Formula & Symmetry & Method & Magnetic moment [Bohr magnetons per atom] \\
\hline
B4O3N2 & Imm2 & r2SCAN & 0.0 \\
CsNbN2 & I-42d & r2SCANh & 0.0 \\
IrTeBr & Pnma & optB86b-vdW & 0.0 \\
LaTiN2F & Imm2 & r2SCANh & 0.0 \\
Cs2CoGaO4 & P1 & r2SCAN+rVV10 & 0.0 \\
Ba3In2O6 & I4/mmm & PBE & 0.0 \\
CsHg2AuI6 & P1 & r2SCAN+rVV10 & 0.0 \\
NiCrOF5 & Pc & r2SCAN+U+rVV10 & 0.0 \\